Simulation summary

## Ru(10-10) bearing 6.5 terrace Cl per nm², etch step *RuO2 + *Cl → RuO2Cl(g) (the Ru is an adatom, and takes Cl from the terrace), 0.92 nm² cell
r²SCAN+rVV10 results
remark: not checked against measurements; its electronic state is in doubt; r2SCAN+rVV10's magnetism here may be an artefact; the open-shell product is less sure
reaction energy (to the separated products): 5.74 eV
desorption energy of the gaseous product: 5.41 eV

## loss of one F atom from adsorbed AlHF₂ to the surface, forming AlHF* and F*, on Al-terminated Ni₂Al₃(10-11)
r²SCAN+rVV10//rev-vdW-DF2 results
remark: this method puts whole depositions too far uphill
reaction energy (each species adsorbed separately): 0.27 eV

## densified form of amorphous SiO₂, reaction Si-O + HCl → Si-Cl + H-O of one molecule with one Si-O bond, at one 1.64 Å bond picked for a low transition state, with the attacked Si bonded to 4 O, and the leaving O to 2 Si at an angle of 133° to the bond
r²SCAN on r²SCAN+rVV10 geometries results
remark: the same calculation in r2SCAN+rVV10 missed its lab check on reaction energies; the glass is a bond-switching model
reaction energy (from the free gas and the empty glass, negative if favourable): 0.66 eV

## decomposition of adsorbed CH₃N(CH₃)NH to adsorbed N(CH₃)₂ and adsorbed NH on Hf/N-terminated HfN(100)
r²SCAN+rVV10//rev-vdW-DF2 results
remark: not checked against measurements
reaction energy (each species adsorbed separately): -1.30 eV

## F* + SiH₄* → HF* + SiH₃* on Si-terminated Mo₅Si₃(110)
RPBE//rev-vdW-DF2 results
remark: not checked against measurements
reaction energy (each species adsorbed separately): 0.59 eV

## loss of one O atom from adsorbed CHCHCO to the Ir(100) surface, leaving CHCHC* and O*
rev-vdW-DF2 results
remark: not checked against measurements
reaction energy (each species adsorbed separately): 0.12 eV

## CH₃CH₂NHCH₃* dissociation to CH₃CHNHCH₃* + H* on the CoSi₂(110) surface exposing both Co and Si
optB88-vdW//rev-vdW-DF2 results
remark: not checked against measurements
reaction energy (each species adsorbed separately): -0.08 eV

## Pd(111) with 3.8 F per nm² on its terrace, etch step *PdF + *F → PdF2(g) (the Pd is an adatom, and takes F from the terrace), 1.05 nm² cell
RPBE//r²SCAN+rVV10 results
remark: not checked against measurements; its electronic state is in doubt
reaction energy (to the adsorbed products, before desorption): -0.88 eV
reaction energy (to the adsorbed product in its lowest form found): -0.93 eV

## RuF₅ + AlCl₃ → AlCl₃F + RuF₄ reaction with all species adsorbed on Al/Ru-terminated RuAl(110)
optB88-vdW//rev-vdW-DF2 results
remark: this method puts whole depositions too far uphill
reaction energy (each species adsorbed separately): -1.40 eV

## amorphous Si₂N₂O terminated with 1.7 NH₂, 3.4 OH and 3.4 NH groups per nm², etch step (*NH)2(*O)Si(OH) + HF(g) + H2O(g) → (*NH)2SiF(OH) + *OH + H2O(g) (HF breaking the Si-O back bond, with H2O as the proton's relay), at the Si that starts bonded to O at 1.62, O at 1.66, N at 1.70 and N at 1.73 Å, whose 1.66 Å bond breaks, 1.18 nm² cell
r²SCAN+rVV10 results
remark: not checked against measurements; its edge-sharing tetrahedra may be unusually reactive; one patch of a glass that a learned potential made; one site of one small amorphous model; the surface is metastable, as it has a lower form
reaction energy (from the separated reactants to the separated products): -0.88 eV
reaction energy (from the separated reactants to the adsorbed products, before desorption): -1.51 eV
desorption energy of the gaseous product: 0.63 eV

## adsorbate-free GaN(10-10), etch step (*N)2(*NH)GaF → the surface without it + GaF(g) (GaF leaving; once the site has reacted with 1 HF), 0.99 nm² cell
RPBE//r²SCAN+rVV10 results
remark: not checked against measurements
reaction energy (to the separated products): 4.87 eV
desorption energy of the gaseous product: 2.03 eV

## hydroxylated α-Al2O3(0001), with 15.3 bridging OH per nm², reaction O-H* + O-Ta(NMe2)4* → (O)2Ta(NMe2)3* + HNMe2 (later ligand exchange; following O-H* + Ta(NMe2)5 → O-Ta(NMe2)4* + HNMe2; the grafted Ta is bonded to one O of the surface), 1.37 nm² cell
RPBE//r²SCAN+rVV10 results
remark: not checked against measurements
reaction energy (to the separated products): -1.32 eV
reaction energy (to the separated products, at the best site found): -1.37 eV
reaction energy (to the adsorbed products, before desorption): -0.78 eV
desorption energy of the gaseous product: -0.54 eV

## SiHI* dissociation to SiI* and H* on C54-phase TiSi₂(131) with mixed Si/Ti termination (indexed with a < b < c)
rev-vdW-DF2 results
remark: not checked against measurements
reaction energy (each species adsorbed separately): -0.04 eV

## bixbyite-structure Y₂O₃(111) fluorinated to 9.3 F per nm², etch step HCl(g) → Cl (on 1 Y) + H (on 1 O) (HCl splitting its H-Cl bond, starting over Y and O), 1.94 nm² cell
ωB97M-V//r²SCAN+rVV10 results
remark: not checked against measurements; the surface has many forms, and lower ones may exist
reaction energy (from the separated reactants to the product): -1.70 eV

## the reaction CH3OH* → CH3* + OH* on Rh(211) precovered with 5.6 Cl per nm², 1.07 nm² cell
optB88-vdW//rev-vdW-DF2 results
remark: not checked against measurements
reaction energy (each species adsorbed separately): 0.24 eV

## reaction ZrI₃* → ZrI₂* + I* on Al-terminated D023-ZrAl₃(110)
optB88-vdW//rev-vdW-DF2 results
remark: this method puts whole depositions too far uphill
reaction energy (each species adsorbed separately): -0.31 eV

## the reaction Ir(CO)* → Ir* + CO* on Al/Ir-terminated IrAl(110) precovered with 6.8 Al(CH3) per nm², 1.02 nm² cell
optB88-vdW//rev-vdW-DF2 results
remark: this method puts whole depositions too far uphill; the layer rearranges into a higher form than its reference, and a lower one may exist
reaction energy (each species adsorbed separately): 1.93 eV

## reaction CH3C(C)C(C)CH3* → 2 CH3CC* on Ru/Si-terminated CsCl-type RuSi(110) precovered with 14.4 Si per nm², 0.97 nm² cell
r²SCAN+rVV10//rev-vdW-DF2 results
remark: not checked against measurements; the surface itself rearranges; the layer rearranges into a higher form than its reference, and a lower one may exist
reaction energy (each species adsorbed separately): 1.37 eV

## (100) germanium with a 2×1 dimer reconstruction and every dimer atom singly Br-terminated, etch step (*Ge)GeBr3 + HBr(g) → *GeH + GeBr4(g) (HBr breaking the last Ge-Ge back bond; once the site has reacted with 2 Br2), 1.28 nm² cell
r²SCAN+rVV10 results
remark: not checked against measurements; includes the strain of a crowded layer; may include the relief of strain in an etched pit; other bonds change too
reaction energy (from the separated reactants to the separated products): -2.28 eV
reaction energy (from the separated reactants to the adsorbed products, before desorption): -2.61 eV
desorption energy of the gaseous product: 0.33 eV

## the reaction SiHCl3* → SiHCl2* + Cl* on Si-terminated IrSi(011) (axes b < a < c) precovered with 7.6 Si per nm², 1.57 nm² cell
RPBE//rev-vdW-DF2 results
remark: not checked against measurements; the surface itself rearranges; a pose with a barely broken bond is lower; an adsorbed state may be short-lived
reaction energy (each species adsorbed separately): -0.84 eV

## InGaZnO₄ with an amorphous structure, reaction In-O + HCl → In-Cl + H-O of one molecule with one In-O bond, lowest found in a search over such bonds
r²SCAN on r²SCAN+rVV10 geometries results
remark: the same calculation in r2SCAN+rVV10 missed its lab check on reaction energies; a learned potential made the glass; the search is unsure in glasses with a metal; includes a lasting rearrangement of the glass
reaction energy (from the free gas and the empty glass, negative if favourable): -0.24 eV

## clean In₂O₃(111) slab with the bixbyite structure, ligand transfer O* + BBr3 → O-BBr2* + Br*, which hands Br to a top In atom (originally bonded to 5 O), 1.78 nm² cell
rev-vdW-DF2//r²SCAN+rVV10 results
remark: not checked against measurements; includes a rearrangement of the surface; the ligand ends on another atom
reaction energy (from the separated reactants to the product): -1.60 eV

## the reaction H2O* → OH* + H* on Al/Rh-terminated RhAl(110) precovered with 3.0 AlCl per nm², 1.01 nm² cell
rev-vdW-DF2 results
remark: not checked against measurements; the search may have missed a lower arrangement of the layer
reaction energy (each species adsorbed separately): -0.38 eV

## Ti(0001) bearing 3.4 terrace F per nm², etch step *TiF + *F → TiF2(g) (the Ti is an adatom, and takes F from the terrace), 1.19 nm² cell
rev-vdW-DF2//r²SCAN+rVV10 results
remark: not checked against measurements; its electronic state is in doubt; r2SCAN+rVV10's magnetism here may be an artefact
reaction energy (to the adsorbed products, before desorption): 0.19 eV
reaction energy (to the adsorbed product in its lowest form found): 0.07 eV